First-principles data

* 3C-SiC [F-43m], Ir on C's site: DD-RSH-CAM nearest-neighbour Ir–Si distance, charge state +1 2.19 angstrom, Ir off-site displacement, q = +1 0.00 angstrom